Simulation summary

At the HSE06 level, HfNbPdTi (space group Cmm2, orthorhombic) shows a volume per atom of 17.7 Å³/atom.
According to r²SCAN, Li2MgSe3SnTe (space group Cm, monoclinic) has an enthalpy of formation of -1.02 eV/atom.
At the PBEsol+SOC level, Au3Cr (space group Pm-3m, cubic) (remark: not the ground state) shows an average DOS within approximately ±0.4 eV of the Fermi level of 0.491 states/eV per atom, a maximum site-projected spin moment of 3.655 Bohr magnetons and a max. abs. orbital moment on a single atom of 0.006 Bohr magnetons.
According to r²SCAN, chalcopyrite CuBSe2 (space group I-42d) has a static k value of 9.9.
According to MACE-MPA-0 (machine-learned potential), pyrophanite (MnTiO3) (space group R-3) has a frequency of the lowest Γ-point optical mode (negative values denote imaginary frequencies) of 151.4 1/cm.
At the r²SCAN level, Ga3In3La2Sc4 (space group I4/mmm, tetragonal) shows an enthalpy of formation of -0.58 eV/atom.
At the PET-OMat-S (machine-learned potential) level, CdN2Si (space group R-3m, rhombohedral) (keeping the CdCN2 lattice) (remark: without LO-TO splitting) shows a top zone-centre optical mode of 1378 1/cm.
At the r²SCAN level, LiPtScSi (space group F-43m, cubic) shows a volume per atom of 14.7 Å³/atom.